Simulation summary

Within DFT-r2SCAN, the (221) Ti₂MoIr surface (No. 225) is found to have an E_vac − E_F of 3.89 eV. Within DFT-r2SCAN, LiTiSi2O6 (C2/c) is found to have an enthalpy of formation of -2.97 eV per atom. Within DFT-r2SCAN, the (411) Nb₄Pd₅ surface (No. 139) is found to have a γ_surf of 2.02 J/m². Within DFT-r2SCAN, Pd₁₄AlSn (No. 123) is found to have an enthalpy of formation of -0.29 eV per atom. 3R-zirconium dichloride (No. 160) was studied in a thermal average over PBEsol's bands (fitted to HSE06's, with spin-orbit coupling), where its HSE06 conductivity effective mass of electrons equals 0.728 m₀ and its valence-band conductivity effective mass based on HSE06 bands equals 0.621 m₀. ZnCr2O4 (Fd-3m) was studied in PBEsol, quasi-harmonic to first order, where its PBEsol coefficient of linear thermal expansion (CLTE) at 300 K, averaged over the three axes equals 4.2 ×10⁻⁶ K⁻¹, its mean linear CTE (300–1000 K, PBEsol) equals 5.8 ×10⁻⁶ K⁻¹, its average Grüneisen parameter at 300 K (PBEsol) equals 0.80 and its PBEsol thermal pressure coefficient at 300 K equals 2.42 MPa/K. Experimentally, it has a linear thermal expansion coefficient of 8.72 10⁻⁶/K (spinel). α-cesium monoantimonide (No. 19) was studied in DFT-HSE06, where its computed smallest direct band-gap energy E_g,dir equals 1.11 eV, its mass per unit volume equals 4.34 g cm⁻³ and its decomposition energy ΔE_d (compound minus competing phases) equals -49 meV atom⁻¹. Measurements on CsSb (P212121) find a band gap of 0.8 eV and a density of 4.58 g/cm³ (X-ray). Ga2Al2GeO8 (C2/m) was studied in DFT-r2SCAN, where its enthalpy of formation equals -2.50 eV per atom. Within r2SCAN+U, Sr₂CrO₃Cl (No. 129) is found to have a G of 52 GPa and an E of 128 GPa. Within DFT-r2SCAN, CdGa4As4S (R3m) is found to have a r2SCAN full-QHA average linear CTE at 300 K of 6.3 ×10⁻⁶ K⁻¹ and a r²SCAN fraction of the positive part of CTE(300 K) compensated by modes with γ_i < 0 of 14 %. NbSi (Cmcm) was studied in anisotropic Eliashberg theory in r2SCAN, where its anisotropic Eliashberg T_c (r2SCAN, with any spin-orbit correction) equals 6.9 K. The (100) surface of zinc-blende CdTe (F-43m) was studied in DFT-r2SCAN, where its γ_surf equals 0.35 J/m². the (110) Cs₂PbO₃ surface (No. 63) was studied in DFT-r2SCAN, where its γ_surf equals 0.29 J/m². Within DFT-r2SCAN, the (12-31) La₃MnFeS₇ surface (No. 173) (remark: may be polar) is found to have a γ_surf of 0.75 J/m². Within DFT-r2SCAN, FeCo₄Ni₈ (No. 12) is found to have a magnetization M of 1.22 μ_B/atom. chalcopyrite silver aluminium telluride was studied in r2SCAN, from the elastic constants, where its polycrystalline longitudinal sound velocity equals 3.66 km s⁻¹, its v_t (polycrystal) equals 1.82 km s⁻¹ and its Debye temperature θ_D calculated from elastic constants equals 192 K. Ag₂ZnGeS₄ (No. 121) was studied in Boltzmann equation in r2SCAN+rVV10, where its coherence fraction κ_C/(κ_P + κ_C) at 300 K from r2SCAN BTE calculations equals 15.84 %, its lattice thermal conductivity anisotropy ratio κ_max/κ_min at 300 K (BTE, r2SCAN) equals 2.15, its 300 K lattice thermal conductivity (LTC) in the lowest-κ direction from r2SCAN Boltzmann transport calculations equals 0.61 W m-1 K-1, its mean phonon Γ/ω at 300 K (r2SCAN BTE) equals 5.28 % and its direction-averaged lattice thermal conductivity κ_L at 300 K from dispersion-corrected r2SCAN equals 1.08 W m-1 K-1. Cu₃TaSe₂S₂ (No. 35) was studied in ensemble Monte Carlo (on r2SCAN's valleys corrected by HSE06), where its (v_peak − v_d(2E_peak))/v_peak for electrons equals 11 %, its peak electron drift velocity equals 0.37 10⁷ cm/s, its E-field to attain 90% of max. electron velocity equals 94 kV/cm, its MC-simulated electron mobility μ_n along the applied field equals 75 cm² V⁻¹ s⁻¹, its average carrier energy for electrons under a 100 kV/cm applied field equals 0.083 eV and its average electron transit velocity for the first 50 nm traveled in a 100 kV/cm field equals 0.35 10⁷ cm/s. Ba₃Co(CN)₃ (No. 176) was studied in DFT-r2SCAN, where its lattice thermal conductivity along the a axis at 300 K from the Boltzmann transport equation with r2SCAN equals 2.08 W m-1 K-1, its b-axis lattice thermal conductivity at 300 K from the Boltzmann transport equation with r2SCAN equals 2.08 W m-1 K-1, its r2SCAN BTE lattice thermal conductivity along c at 300 K equals 4.18 W m-1 K-1, its r2SCAN BTE mean free path Λ_50 at 50% thermal conductivity accumulation at 300 K equals 43.7 nm, its isotopically pure average lattice thermal conductivity at 300 K (r2SCAN, BTE) equals 2.79 W m-1 K-1 and its r2SCAN BTE 4ph share of heat-carrying phonon scattering at T = 300 K equals 16.0 %. K₂Cu₃Ge₅O₁₄ (No. 2) was studied in Boltzmann equation in r2SCAN+U, where its coherence fraction κ_C/κ_L at 300 K (r2SCAN+U, BTE) equals 21.02 % and its r2SCAN+U BTE mode-averaged phonon linewidth normalized by frequency at 300 K equals 3.47 %. Within DFT-r2SCAN, the (331) Li₂AuGa surface (No. 216) is found to have a γ_surf of 0.86 J/m². Within DFT-r2SCAN, the (001) AgZnInTe₃ surface (No. 122) is found to have a γ_surf of 0.34 J/m². Sc₂Ti₂O₇ (No. 12) was studied in DFT-r2SCAN (remark: without LO-TO splitting), where its highest optical phonon frequency at Γ equals 889 cm^-1. Within DFT-r2SCAN, actinium oxyfluoride (AcOF) (No. 216) is found to have a magnetization M of 0.00 μ_B/atom.